First-principles data

- hydroxylated m-HfO2(-111) with 2.3 terminal OH, 2.3 bridging OH and 2.3 H2O per nm², surface O atom (bonded to H and Hf, and to Zr of the adsorbate; 0.1 Å below the adsorbate-free surface's top heavy atom) beside the adsorbed product of the step O-H* + Zr(NMe2)4 → O-Zr(NMe2)3* + HNMe2, coverage 0.76 per nm²: r²SCAN on r²SCAN+rVV10 geometries (remark: the product may have lower forms) ground-state Bader charge of O -1.33 e, QTAIM charge of O in the presence of the core hole, including the hole's charge -1.00 e